Eu₅Au₂Bi [I4/mcm] by PBE+U -> largest local spin magnetic moment μ_spin 6.810 μB
CdI2-type PtSe₂, +2.4% biaxial strain in (0001), no Poisson relaxation by vdW-DF-C09 (remark: without LO-TO splitting) -> top zone-centre optical mode 207 1/cm